First-principles data

We ran PBEsol on BaScMg<sub>2</sub>In<sub>2</sub> (P-3m1, #164) and found that its formation enthalpy is -0.31 eV atom⁻¹. When Zn<sub>2</sub>Hg<sub>4</sub>Se<sub>5</sub>Te (P3m1, #156) (+3% biaxial strain in the (10-10) plane, other dimensions held) is calculated with r2SCAN+SOC, the energy relative to the unstrained structure is 17.51 meV per atom and the direction-averaged in-plane stress σ<sub>ip</sub> (positive for tension) is 3.128 GPa. We ran SevenNet-l3i5 (machine-learned potential) on Mg2Cd4TeSSe4 (C2/m) (-1.5% biaxial strain in the (001) plane) and found that its energy relative to the unstrained structure is 3.300 meV per atom and its direction-averaged in-plane stress σ<sub>ip</sub> (positive for tension) is -1.536 GPa. When ZrSiC<sub>2</sub> (P3m1, #156) (+2.4% biaxial strain in the (0001) plane, other dimensions held) is calculated with AM05, the energy relative to the unstrained structure is 15.98 meV per atom and the direction-averaged in-plane stress σ<sub>ip</sub> (positive for tension) is 7.938 GPa.